First-principles data

| crystal | system | functional | remark | result |
|---|---|---|---|---|
| Sb_Ge in free-standing puckered monolayer GeSe | - | HSE06 | - | most positive stable charge state 1 e; lower end of the range of stable charges -1 e |
| conversion of aqueous [Sn(NH<sub>3</sub>)<sub>4</sub>]²⁺ to [Sn(NH<sub>3</sub>)<sub>5</sub>]²⁺ by uptake of one NH<sub>3</sub> | - | LC-ωPBE-D3(BJ)/SMD//B3LYP-D4 with no outer waters | the same calculation in ωB97M-V/SMD missed its lab check; the method's mean absolute error on like measurements is 8.8 log units | log10 of the association constant at 25 °C -2.7 |
| amorphous In2O3 | O atom (bonded to 4 In; 2.75 Å from the defect) at an O vacancy (charge 0; the missing O was bonded to 4 In; nearest metals In at 1.8 Å, In at 2.2 Å, In at 2.9 Å, In at 3.0 Å and In at 3.1 Å) | r2SCAN | such values missed their lab check; a learned potential made the glass; it may ionize in a larger cell; includes a lasting rearrangement of the glass | ¹⁷O C_Q -1.68 MHz; asymmetry η<sub>Q</sub> of the quadrupole coupling tensor 0.41 |
| Pca2₁ HfO<sub>2</sub> with 6.25% Sc on cation sites, compensated by vacancies on 1.56% of O sites | single-domain (001) epitaxial film at -3% in-plane biaxial strain, single Hf<sub>30</sub>Sc<sub>2</sub>O<sub>63</sub> SQS, 1 ∥ long axis, 3 ∥ polarization defined relative to the fluorite phase | LDA | not checked against measurements | elastic constant C<sub>11</sub> 492 GPa; elastic constant C<sub>22</sub> 414 GPa; elastic constant C<sub>33</sub> 456 GPa; elastic constant C<sub>23</sub> 173 GPa; elastic constant C<sub>13</sub> 168 GPa; elastic constant C<sub>12</sub> 238 GPa |
| isolated Ru⁰–La⁰ atom pair | lowest-lying state found, unrestricted orbitals | scalar-relativistic r2SCAN | - | net unpaired electron count at an internuclear distance of 0.9 Å 1; net unpaired electron count at an internuclear distance of 1 Å 1; net unpaired electron count at an internuclear distance of 1.1 Å 1; net unpaired electron count at an internuclear distance of 1.2 Å 1; net unpaired electron count at an internuclear distance of 1.3 Å 1; net unpaired electron count at an internuclear distance of 1.4 Å 1 |
| N dangling bond (backed by two Si) with Se in place of the N near the interface of SiO2 on Si3N4 | 6.0 Å from interface 2 on the amorphous Si<sub>3</sub>N<sub>4</sub> side | HSE06 | one site in one model; this method missed its lab check | isotropic Se-77 hyperfine coupling constant of the atom with the largest spin density, charge state +1 670.6 MHz |
| gaseous TiF(OH)⁻ | doublet, anion of: fluoro(hydroxo)titanium | PBE0-D3(BJ)//ωB97X-D3(BJ) | - | quartet–doublet electronic energy gap (E<sub>Q</sub> − E<sub>D</sub>) 0.16 eV |
| amorphous Si3N4 with 4.3 NH2 and 4.3 NH per nm² | reaction [C2H2N3]* + Mo(CO)6 → [C2H2N3]Mo(CO)5* + CO at a full inhibitor layer of 1,2,4-triazole (bound by triazole + NH2* → C2H2N3* + NH3; 3.4 per nm²), 1.16 nm² cell | r2SCAN+rVV10 | one patch of a glass that a learned potential made; the slab has a lower form | Bader charge of the reacting N atom at the transition state -1.23 e; Bader charge of the reacting Mo atom at the transition state 1.45 e; Bader charge of the reacting C atom at the transition state 1.14 e |
| sapphire (aluminum(III) oxide) | F<sub>O</sub>-H<sub>i</sub> associate, charge state 0, C1 symmetry | RPBE at r2SCAN's lattice | - | H–Al separation averaged over 2 neighbours of the defect's hydrogen atom (80-site supercell, single-k-point sampling) 1.764 Å; smallest bond length r(F–Al) at the defect centre (80-site cell, one-point Brillouin-zone sampling) 1.787 Å |
| metathesis reaction Al(C<sub>2</sub>H<sub>5</sub>)<sub>3</sub> + Al(CH<sub>3</sub>)<sub>3</sub> → Al(C<sub>2</sub>H<sub>5</sub>)<sub>2</sub>(CH<sub>3</sub>) + Al(C<sub>2</sub>H<sub>5</sub>)(CH<sub>3</sub>)<sub>2</sub> in the gas phase | - | PBE0-D3(BJ)//ωB97X-D3(BJ) | not checked against measurements | ΔH of reaction at 298 K -0.3 kJ/mol |
| interstitial oxygen in low-density amorphous InGaZnO<sub>4</sub> (4.75 g/cm³) | peroxide site, distances for charge 0: r(In–O_a) = 2.17, 2.25 Å, r(Zn–O_b) = 2.09 Å, r(In–O_b) = 2.16 Å | HSE06 | a learned potential made the glass; not checked against measurements, and a related check on crystals missed; a single hole may be bound too weakly; one site in one model; includes a lasting rearrangement of the glass | acceptor level (−1/0) below E<sub>c</sub> 0.47 eV; double acceptor level (−2/−1) below E<sub>c</sub> 1.50 eV; acceptor level (−1/0) above E<sub>v</sub> 2.29 eV; double acceptor level (−2/−1) above E<sub>v</sub> 1.26 eV |
| gaseous SnH2I | name: dihydridoiodotin | r2SCAN-D4//ωB97X-D3(BJ) | not checked against measurements; probably a little low, as the bonds to iodine come out too short | E(neutral) − E(anion) with both at the neutral equilibrium geometry 1.83 eV; VDE of the anion 2.91 eV |
| the gas-phase dissociative ionization e⁻ + Al(OEt) → Al + OEt⁺ (rearranged) + 2 e⁻ | - | B2GP-PLYP-D3(BJ)//ωB97X-D3(BJ) | not checked against measurements | thermochemical threshold E<sub>th</sub>(0 K) 11.32 eV |
| the reaction Ni(CO)4* → Ni(CO)3* + CO* on Al/Ni-terminated NiAl(110) precovered with 12.8 Al per nm² | 0.94 nm² cell | harmonic transition-state theory on optB88-vdW//rev-vdW-DF2 | the same calculation in rev-vdW-DF2 missed its lab check on clean surfaces' barriers; the surface itself rearranges; an adsorbed state may be short-lived; the saddle has no imaginary mode on a rigid slab; may be too fast, as any rise to the separated fragments isn't counted | log10 of the forward rate constant in s⁻¹ at 200 °C 5.9; log10 of the forward rate constant in s⁻¹ at 300 °C 6.8; log10 of the forward rate constant in s⁻¹ at 400 °C 7.4 |
| Mo(CO)₆ on the (100)-(2×1) face of diamond with one H per dimer atom | adsorbed without dissociation, 0.99/nm² | r2SCAN+rVV10 | not checked against measurements | adsorption energy E<sub>ads</sub> (negative = exothermic) -0.38 eV |
| rhombohedral diantimony tritelluride | Hf<sub>Sb</sub> center, chemical potentials referenced to the elemental phases | r2SCAN+rVV10 with HSE06 band edges | an unsure finite-size correction; not checked against measurements | formation energy for E<sub>F</sub> in the middle of the band gap -1.97 eV; preferred defect charge q with the electron chemical potential at mid-gap 1 e |